Computed values

Within hybrid DFT (HSE06), a C dangling bond (backed by three Si) with added F near the interface of nitrided SiO2 on the polar faces of 4H-SiC (1.0 Å into the 4H-SiC from interface 2, the C face, (000-1), of 4H-SiC against nitrided SiO2) (remark: one site in one model; the site was built around H, so may be tight; a lower structure may be missing; not checked against measurements) is found to have a binding energy (positive if bound) relative to interstitial F 7.3 Å into the 4H-SiC (Fermi level at the VBM of 4H-SiC) of 3.41 eV, a binding energy (positive if bound) relative to interstitial F 7.3 Å into the 4H-SiC (Fermi level at mid-gap of 4H-SiC) of 3.91 eV and a binding energy (positive if bound) relative to interstitial F 7.3 Å into the 4H-SiC (Fermi level at the CBM of 4H-SiC) of 0.92 eV.